DFT results

An ordered monolayer of the carboxylic acid C12H24O2 (R-COOH → RCOO* + H*, R = undecyl, H* on a surface anion) on bare AlN(10-10) (4.32 molecules per nm², 2 per cell) was studied in optB88-vdW on rev-vdW-DF2 geometries (remark: this kind of calculation missed its lab check; such changes were mostly too negative), where its ΔΦ (vacuum level shift, no band bending) equals -0.57 eV.
Within rev-vdW-DF2, an ordered monolayer of the silanetriol C11H24O3Si (O-H* + R-Si(OH)3 → O-Si(OH)2R* + H2O, R = undec-10-enyl) on hydroxylated α-Al2O3(0001), with 15.3 bridging OH per nm² (5.11 molecules per nm², 1 per cell) (remark: this kind of calculation missed its lab check; such changes were mostly too negative; the silanes aren't cross-linked) is found to have a ΔΦ (vacuum level shift, no band bending) of 1.41 eV.
Within optB88-vdW on rev-vdW-DF2 geometries, an ordered monolayer of the carboxylic acid C7H5F9O2 (R-COOH → RCOO* + H*, R = 1H,1H,2H,2H-perfluorohexyl, H* on a surface anion) on bare GaN(10-10) (2.43 molecules per nm², 2 per cell) (remark: this kind of calculation missed its lab check; such changes were mostly too negative) is found to have a ΔΦ (vacuum level shift, no band bending) of -0.09 eV.
An ordered monolayer of the amine C12H27N (R-NH2 → RNH2*, R = dodecyl) on bare hex-La2O3(0001) (2.99 × 10¹⁴ molecules/cm², 2 per cell) was studied in optB88-vdW on rev-vdW-DF2 geometries (remark: this kind of calculation missed its lab check; such changes were mostly too negative), where its ΔΦ (vacuum level shift, no band bending) equals -1.14 eV.
Within rev-vdW-DF2, an ordered monolayer of the thiol C11H24S (R-SH → RS* + ½ H2, R = undecyl) on clean Ta(110) (5.21 × 10¹⁴ molecules/cm², 2 per cell) (remark: this kind of calculation missed its lab check; such changes were mostly too negative) is found to have a Φ_coated − Φ_uncoated of -2.50 eV.
Within optB88-vdW on rev-vdW-DF2 geometries, an ordered monolayer of the alcohol C12H26O (R-OH → RO* + H*, R = dodecyl, H* on a surface anion) on bare tetragonal SrTiO3(001), SrO-ended (4.95 × 10¹⁴ molecules/cm², 3 per cell) (remark: this kind of calculation missed its lab check; such changes were mostly too negative) is found to have a ΔΦ (vacuum level shift, no band bending) of 1.77 eV.
An ordered monolayer of the carboxylic acid C12H22O2 (R-COOH → RCOO* + H*, R = undec-10-enyl, H* on a surface anion) on TiO2 (anatase, (101) surface, no adsorbates) (3.45 × 10¹⁴ molecules/cm², 2 per cell) was studied in BEEF-vdW on rev-vdW-DF2 geometries (remark: this kind of calculation missed its lab check; such changes were mostly too negative), where its ΔΦ (vacuum level shift, no band bending) equals -0.90 eV.
Within r2SCAN+rVV10 on rev-vdW-DF2 geometries, an ordered monolayer of the alcohol C4H10O (R-OH → RO* + ½ H2, R = butyl) on clean Ag(111) (3.97 × 10¹⁴ molecules/cm², 2 per cell) (remark: this kind of calculation missed its lab check; such changes were mostly too negative) is found to have a Φ_coated − Φ_uncoated of -0.71 eV.
An ordered monolayer of the thiol C11H24S (R-SH → RS* + H*, R = undecyl, H* on a surface anion) on bare rutile SnO2(110) (3.11 molecules per nm², 2 per cell) was studied in optB88-vdW on rev-vdW-DF2 geometries (remark: this kind of calculation missed its lab check; sensitive to the slab's thickness; such changes were mostly too negative), where its ΔΦ (vacuum level shift, no band bending) equals -1.38 eV.
An ordered monolayer of the phosphonic acid C10H6F17O3P (R-PO(OH)2 → RPO3H* + ½ H2, R = 1H,1H,2H,2H-perfluorodecyl) on clean Ru(0001) (3.17 × 10¹⁴ molecules/cm², 2 per cell) was studied in r2SCAN+rVV10 on rev-vdW-DF2 geometries (remark: this kind of calculation missed its lab check; such changes were mostly too negative), where its Φ_coated − Φ_uncoated equals -0.52 eV.
Within rev-vdW-DF2, an ordered monolayer of the alcohol C4H10O (R-OH → RO* + ½ H2, R = butyl) on pristine (100) face of TiN (3.2 × 10¹⁴ molecules/cm², 2 per cell) (remark: this kind of calculation missed its lab check; such changes were mostly too negative) is found to have a Φ_coated − Φ_uncoated of 0.03 eV.
An ordered monolayer of the carboxylic acid C7HF5O2 (R-COOH → RCOO* + ½ H2, R = pentafluorophenyl) on pristine (110) face of NiAl (3.46 × 10¹⁴ molecules/cm², 2 per cell) was studied in rev-vdW-DF2 (remark: this kind of calculation missed its lab check; such changes were mostly too negative), where its Φ_coated − Φ_uncoated equals -0.30 eV.
An ordered monolayer of the sulfonic acid C10H5F17O3S (R-SO3H → RSO3* + H*, R = 1H,1H,2H,2H-perfluorodecyl, H* on a surface anion) on pristine (001) facet of monoclinic-phase ZrO2 (3.73 × 10¹⁴ molecules/cm², 1 per cell) was studied in BEEF-vdW on rev-vdW-DF2 geometries (remark: this kind of calculation missed its lab check; such changes were mostly too negative; the surface may rebuild to a lower form), where its ΔΦ (vacuum level shift, no band bending) equals 0.88 eV.
Within r2SCAN+rVV10 on rev-vdW-DF2 geometries, an ordered monolayer of the phosphonic acid C4H11O3P (R-PO(OH)2 → RPO3H* + ½ H2, R = butyl) on clean Pt(111) (4.28 × 10¹⁴ molecules/cm², 2 per cell) (remark: this kind of calculation missed its lab check; such changes were mostly too negative) is found to have a Φ_coated − Φ_uncoated of -2.05 eV.
An ordered monolayer of the carboxylic acid C5H10O2 (R-COOH → RCOO* + H*, R = butyl, H* on a surface anion) on uncovered (110) surface of GeO2 with the rutile structure (2.8 × 10¹⁴ molecules/cm², 1 per cell) was studied in optB88-vdW on rev-vdW-DF2 geometries (remark: this kind of calculation missed its lab check; sensitive to the slab's thickness; such changes were mostly too negative), where its ΔΦ (vacuum level shift, no band bending) equals -2.46 eV.
Within BEEF-vdW on rev-vdW-DF2 geometries, an ordered monolayer of the amine C12H27N (R-NH2 → RNH2*, R = dodecyl) on clean Al(111) (3.63 × 10¹⁴ molecules/cm², 1 per cell) (remark: this kind of calculation missed its lab check; such changes were mostly too negative; a thicker slab binds a little more weakly) is found to have a Φ_coated − Φ_uncoated of -2.41 eV.
Within optB88-vdW on rev-vdW-DF2 geometries, an ordered monolayer of the aminosilane C8H21NSi (O-H* + R-SiMe2(NMe2) → O-SiMe2R* + HNMe2, R = butyl) on 4H-polytype SiC(0001) with every topmost Si atom bearing one OH (3.05 × 10¹⁴ molecules/cm², 1 per cell) (remark: this kind of calculation missed its lab check; on the hexagonally stacked one of this polytype's two terraces; such changes were mostly too negative; the uncoated slab has two close forms, which differ in work function; the reference surface relaxed to a lower form) is found to have a ΔΦ (vacuum level shift, no band bending) of -0.25 eV.
Within r2SCAN+rVV10 on rev-vdW-DF2 geometries, an ordered monolayer of the thiol C8H18S (R-SH → RS* + ½ H2, R = octyl) on pristine (100) face of TiC (5.36 × 10¹⁴ molecules/cm², 1 per cell) (remark: this kind of calculation missed its lab check; such changes were mostly too negative) is found to have a Φ_coated − Φ_uncoated of -2.21 eV.
An ordered monolayer of the alkyne C20H38 (R-C≡CH → RCC* + ½ H2, R = octadecyl) on clean Ni(111) (4.81 × 10¹⁴ molecules/cm², 1 per cell) was studied in BEEF-vdW on rev-vdW-DF2 geometries (remark: this kind of calculation missed its lab check; such changes were mostly too negative), where its Φ_coated − Φ_uncoated equals -1.30 eV.
An ordered monolayer of the amine C4H11N (R-NH2 → RNH2*, R = butyl) on bare (0001) surface of θ-TaN ending in an Ta layer (4.48 × 10¹⁴ molecules/cm², 1 per cell) was studied in r2SCAN+rVV10 on rev-vdW-DF2 geometries (remark: this kind of calculation missed its lab check; such changes were mostly too negative), where its Φ_coated − Φ_uncoated equals -2.99 eV.
Within r2SCAN+rVV10 on rev-vdW-DF2 geometries, an ordered monolayer of the carboxylic acid C13H26O2 (R-COOH → RCOO* + ½ H2, R = dodecyl) on clean Nb(110) (4.34 × 10¹⁴ molecules/cm², 1 per cell) (remark: this kind of calculation missed its lab check; such changes were mostly too negative; a carboxylate has bent over, and binds through its carbon too) is found to have a Φ_coated − Φ_uncoated of -1.36 eV.
Within BEEF-vdW on rev-vdW-DF2 geometries, an ordered monolayer of the phosphonic acid C18H39O3P (R-PO(OH)2 → RPO3* + H2, R = octadecyl) on bare Rh(111) (3.22 molecules per nm², 1 per cell) (remark: this kind of calculation missed its lab check; such changes were mostly too negative) is found to have a Φ_coated − Φ_uncoated of -0.60 eV.
Within BEEF-vdW on rev-vdW-DF2 geometries, an ordered monolayer of the carboxylic acid C9H18O2 (R-COOH → RCOO* + ½ H2, R = octyl) on bare tetragonal W2N(001), of the β-Mo2N type (5.46 molecules per nm², 1 per cell) (remark: this kind of calculation missed its lab check; such changes were mostly too negative) is found to have a Φ_coated − Φ_uncoated of -1.41 eV.
An ordered monolayer of the carboxylic acid C12H24O2 (R-COOH → RCOO* + ½ H2, R = undecyl) on clean Ir(111) (5.24 × 10¹⁴ molecules/cm², 1 per cell) was studied in optB88-vdW on rev-vdW-DF2 geometries (remark: this kind of calculation missed its lab check; such changes were mostly too negative; noisy by about 0.05 eV), where its Φ_coated − Φ_uncoated equals -2.25 eV.